Simulation summary

| crystal | case | method | remark | result |
|---|---|---|---|---|
| wurtzite-type AlN with calcium substituted on 4.17% and germanium on 4.17% of the cation sites | stress-free, single Al44Ca2Ge2N48 special quasirandom structure, collective polarization reversal through the hexagonal-BN-like intermediate | r2SCAN+rVV10 | not checked against measurements | switching barrier 246.4 meV per formula unit; energy of the reversed state relative to the start, with the dopants left in place 3.0 meV per formula unit; spontaneous polarization (half the charge switched along c) 132.9 μC/cm² |
| wurtzite-type AlN with calcium substituted on 8.33% and tin on 8.33% of the cation sites | stress-free, single Al40Ca4Sn4N48 special quasirandom structure, collective polarization reversal through the hexagonal-BN-like intermediate | r2SCAN+rVV10 | not checked against measurements | switching barrier 241.9 meV per formula unit; energy of the reversed state relative to the start, with the dopants left in place 6.4 meV per formula unit; spontaneous polarization (half the charge switched along c) 127.1 μC/cm² |
| polar Pca2₁ Hf0.5Zr0.5O2 containing Er on 6.25% of cation sites together with compensating O-site vacancies on 1.56% of O sites | (001) film, 0% biaxial strain, one Hf15Zr15Er2O63 SQS, lowest-barrier unconstrained switching path found, 32 f.u. | PBEsol | not checked against measurements; the path passes a structure below both polar states | switching barrier 30.9 meV per formula unit |
| polar Pca2₁ HfO2 containing Lu on 6.25% of cation sites together with compensating O-site vacancies on 1.56% of O sites | -2% biaxially strained (001) film, disorder represented by a single Hf30Lu2O63 SQS, concerted polarization flip, polar and spacer layers exchanging roles | HSE06 on r2SCAN+rVV10 geometries | not checked against measurements | switching barrier 64.6 meV per formula unit |
| polar orthorhombic (Pca21) HfO2 with Mg on 3.12% of the cation sites and compensating vacancies on 1.56% of the O sites | (001) film at +2% biaxial strain, one quasi-random Hf31MgO63 cell, uniform polarization reversal with the polar and spacer layers swapping roles | r2SCAN+rVV10 | not checked against measurements; the path passes a structure below both polar states | switching barrier 18.3 meV per formula unit |
| polar Pca2₁ Hf0.5Zr0.5O2 containing Sr on 3.12% of cation sites together with compensating O-site vacancies on 1.56% of O sites | (111) film, +2% biaxial strain, one Zr16Hf15SrO63 SQS, lowest-barrier unconstrained switching path found, 32 f.u. | r2SCAN+rVV10 | not checked against measurements | switching barrier 22.8 meV per formula unit |
| wurtzite-type AlN with calcium substituted on 16.7% and titanium on 16.7% of the cation sites | (0001) thin film, in-plane biaxial strain -2%, one Al32Ca8Ti8N48 quasirandom supercell, homogeneous ferroelectric switching along the path through the planar h-BN-like configuration | PBEsol | not checked against measurements | switching barrier 430.3 meV per formula unit; energy of the reversed state relative to the start, with the dopants left in place -5.2 meV per formula unit; spontaneous polarization (half the charge switched along c) 128.4 μC/cm² |
| Hf0.5Zr0.5O2 (polar orthorhombic, No. 29) doped with Al on 6.25% of cation sites and H on 3.12% of anion sites | stress-free, single Hf15Zr15Al2O62H2 special quasirandom structure, collective polarization reversal through the nonpolar tetragonal intermediate | r2SCAN | not checked against measurements | switching barrier 51.3 meV per formula unit; energy of the reversed state relative to the start, with the dopants left in place 34.6 meV per formula unit; spontaneous polarization (half the charge switched along c) 43.6 μC/cm² |
| Y/V co-substituted Pca2₁ HfO2 (Y on 3.12% of cation sites, V on 3.12% of cation sites) | σ = 0, one Hf30YVO64 SQS supercell, coherent polarization reversal with polar/spacer layer exchange | HSE06 on r2SCAN+rVV10 geometries | not checked against measurements; may be too low, as this method's own top may lie elsewhere; another path to the same state is lower | switching barrier 30.6 meV per formula unit |
| wurtzite-type AlN with magnesium substituted on 8.33% and hafnium on 8.33% of the cation sites | (0001) thin film, in-plane biaxial strain +2%, one Al40Mg4Hf4N48 quasirandom supercell, homogeneous ferroelectric switching along the path through the planar h-BN-like configuration | PBEsol | not checked against measurements | switching barrier 162.3 meV per formula unit; energy of the reversed state relative to the start, with the dopants left in place 1.8 meV per formula unit; spontaneous polarization (half the charge switched along c) 111.2 μC/cm² |
| polar Pca2₁ HfO2 containing Y on 6.25% of cation sites together with compensating O-site vacancies on 1.56% of O sites | 0% biaxially strained (111) film, disorder represented by a single Hf30Y2O63 SQS, concerted polarization flip, polar and spacer layers exchanging roles | LDA | not checked against measurements | switching barrier 58.7 meV per formula unit; energy of the reversed state relative to the start, with the dopants left in place 17.9 meV per formula unit; spontaneous polarization (half the charge switched along c) 51.5 μC/cm² |
| wurtzite GaN with Sr on 25% of the cation sites and Zr on 25% of the cation sites | stress-free, one quasi-random Ga24Sr12Zr12N48 cell, lowest unconstrained path found for polarization reversal in 48 formula units | HSE06 on r2SCAN+rVV10 geometries | not checked against measurements | switching barrier 19.9 meV per formula unit |
| polar Pca2₁ Hf0.5Zr0.5O2 containing Ba on 3.12% of cation sites together with compensating O-site vacancies on 1.56% of O sites | (111) film, -1% biaxial strain, one Zr16Hf15BaO63 SQS, lowest-barrier unconstrained switching path found, 32 f.u. | r2SCAN | not checked against measurements | switching barrier 37.5 meV per formula unit |
| wurtzite ZnO with Ca on 8.33% of the cation sites | (0001) film at +1% biaxial strain, one quasi-random Zn44Ca4O48 cell, uniform polarization reversal through the layered hexagonal structure | PBEsol | not checked against measurements | switching barrier 173.9 meV per formula unit; energy of the reversed state relative to the start, with the dopants left in place 0.0 meV per formula unit; spontaneous polarization (half the charge switched along c) 76.9 μC/cm² |
| La/Ta co-substituted Pca2₁ Hf0.5Zr0.5O2 (La on 6.25% of cation sites, Ta on 6.25% of cation sites) | 0% biaxially strained (001) film, disorder represented by a single Hf14Zr14La2Ta2O64 SQS, concerted polarization flip, polar and spacer layers exchanging roles | LDA | not checked against measurements | switching barrier 38.5 meV per formula unit; energy of the reversed state relative to the start, with the dopants left in place -4.0 meV per formula unit; spontaneous polarization (half the charge switched along c) 53.9 μC/cm² |
| polar Pca2₁ Hf0.75Zr0.25O2 containing Gd on 12.5% of cation sites together with compensating O-site vacancies on 3.12% of O sites | fully relaxed, one Hf21Zr7Gd4O62 SQS, lowest unconstrained polarization switching pathway found for 32 f.u. | HSE06 on r2SCAN+rVV10 geometries | not checked against measurements; its saddle is one of uniform reversal | switching barrier 35.3 meV per formula unit |
| Hf0.5Zr0.5O2 (Pca2₁) doped with Ce at 12.5% of the cation sublattice | (111) film with ε_xx = ε_yy = +2% in the film plane, one Hf14Zr14Ce4O64 SQS supercell, all polar units switched together via the tetragonal phase | r2SCAN | not checked against measurements | switching barrier 29.4 meV per formula unit; energy of the reversed state relative to the start, with the dopants left in place -4.8 meV per formula unit; spontaneous polarization (half the charge switched along c) 40.1 μC/cm² |
| polar Pca2₁ HfO2 containing Nd on 6.25% of cation sites together with compensating O-site vacancies on 1.56% of O sites | (001) film, -2% biaxial strain, one Hf30Nd2O63 SQS, lowest-barrier unconstrained switching path found, 32 f.u. | PBEsol | not checked against measurements | switching barrier 27.7 meV per formula unit |
| wurtzite-type AlN with zinc substituted on 8.33% and hafnium on 8.33% of the cation sites | (0001) film, +1% biaxial strain, one Al40Zn4Hf4N48 SQS, lowest-barrier unconstrained switching path found, 48 f.u. | PBEsol | not checked against measurements | switching barrier 74.9 meV per formula unit |
| polar orthorhombic (Pca21) ZrO2 with Sr on 6.25% of the cation sites and compensating vacancies on 3.12% of the O sites | (001) film at 0% biaxial strain, one quasi-random Zr30Sr2O62 cell, uniform polarization reversal with oxygen crossing the cation planes, through Pbcm | r2SCAN+rVV10 | not checked against measurements | switching barrier 120.5 meV per formula unit; energy of the reversed state relative to the start, with the dopants left in place 0.1 meV per formula unit; spontaneous polarization (half the charge switched along c) 62.2 μC/cm² |
| wurtzite-type AlN with zinc substituted on 25% and germanium on 25% of the cation sites | fully relaxed, one Al24Zn12Ge12N48 SQS, lowest unconstrained polarization switching pathway found for 48 f.u. | r2SCAN | not checked against measurements | switching barrier 100.8 meV per formula unit |
| polar orthorhombic (Pca21) Hf0.5Zr0.5O2 with Sc on 6.25% of the cation sites and H on 3.12% of the anion sites | stress-free, one quasi-random Hf15Zr15Sc2O62H2 cell, uniform polarization reversal with oxygen crossing the cation planes, through Pbcm | PBEsol | not checked against measurements | switching barrier 143.5 meV per formula unit; energy of the reversed state relative to the start, with the dopants left in place 1.0 meV per formula unit; spontaneous polarization (half the charge switched along c) 65.9 μC/cm² |
| wurtzite AlN with Y on 8.33% of the cation sites | (0001) film at +3% biaxial strain, one quasi-random Al44Y4N48 cell, uniform polarization reversal through the layered hexagonal structure | r2SCAN | not checked against measurements | switching barrier 215.6 meV per formula unit; energy of the reversed state relative to the start, with the dopants left in place 0.5 meV per formula unit |
| ZrO2 (Pca2₁) doped with Ce at 6.25% of the cation sublattice | (001) film, +2% biaxial strain, one Zr30Ce2O64 SQS, lowest-barrier unconstrained switching path found, 32 f.u. | PBEsol | not checked against measurements; the path passes a structure below both polar states | switching barrier 14.4 meV per formula unit |
| HfO2 (Pca2₁) doped with Sn at 6.25% of the cation sublattice | (111) film, -2% biaxial strain, one Hf30Sn2O64 SQS, lowest-barrier unconstrained switching path found, 32 f.u. | HSE06 on r2SCAN+rVV10 geometries | not checked against measurements | switching barrier 27.4 meV per formula unit |
| noncentrosymmetric orthorhombic Pca2₁ polymorph of ZrO2 | -1% biaxially strained (011) film, homogeneous polarization reversal, O ions traversing the metal planes, Pbcm path | r2SCAN+rVV10 | not checked against measurements | switching barrier 129.2 meV per formula unit; spontaneous polarization (half the charge switched along c) 65.4 μC/cm²; spontaneous polarization (normal to the film) 46.6 μC/cm² |
| polar Pca2₁ HfO2 containing Er on 6.25% of cation sites together with compensating O-site vacancies on 1.56% of O sites | ε = +2% (biaxial), (001) film, Hf30Er2O63 SQS supercell, uniform P reversal, oxygen moving across the cation planes via a Pbcm structure | PBEsol | not checked against measurements | switching barrier 168.5 meV per formula unit; energy of the reversed state relative to the start, with the dopants left in place 3.4 meV per formula unit; spontaneous polarization (half the charge switched along c) 69.2 μC/cm² |
| polar Pca2₁ ZrO2 containing Ba on 6.25% of cation sites together with compensating O-site vacancies on 3.12% of O sites | ε = -2% (biaxial), (111) film, Zr30Ba2O62 SQS supercell, uniform P reversal, oxygen moving across the cation planes via a Pbcm structure | r2SCAN | not checked against measurements | switching barrier 106.4 meV per formula unit; energy of the reversed state relative to the start, with the dopants left in place -2.9 meV per formula unit; spontaneous polarization (half the charge switched along c) 59.7 μC/cm² |
| polar Pca2₁ ZrO2 containing Ga on 6.25% of cation sites together with compensating O-site vacancies on 1.56% of O sites | (001) film, -3% biaxial strain, one Zr30Ga2O63 SQS, lowest-barrier unconstrained switching path found, 32 f.u. | r2SCAN+rVV10 | not checked against measurements; the path passes a structure below both polar states | switching barrier 27.6 meV per formula unit |
| wurtzite AlN with Be on 8.33% of the cation sites and Hf on 8.33% of the cation sites | stress-free, one quasi-random Al40Be4Hf4N48 cell, uniform polarization reversal through the layered hexagonal structure | r2SCAN+rVV10 | not checked against measurements | switching barrier 175.4 meV per formula unit; energy of the reversed state relative to the start, with the dopants left in place -5.4 meV per formula unit; spontaneous polarization (half the charge switched along c) 126.8 μC/cm² |
| Zr-substituted wurtzite ZnO (cation-site fraction 2.08%) with compensating cation vacancies (cation-site fraction 2.08%) | fully relaxed, one Zn46ZrO48 SQS, lowest unconstrained polarization switching pathway found for 48 f.u. | LDA | not checked against measurements | switching barrier 56.2 meV per formula unit |
| polar Pca2₁ HfO2 containing Tm on 6.25% of cation sites together with compensating O-site vacancies on 1.56% of O sites | zero stress, one Hf30Tm2O63 SQS supercell, coherent switching, oxygen moving across the cation planes, Pbcm pathway | r2SCAN | not checked against measurements | switching barrier 178.1 meV per formula unit; energy of the reversed state relative to the start, with the dopants left in place 2.9 meV per formula unit; spontaneous polarization (half the charge switched along c) 68.4 μC/cm² |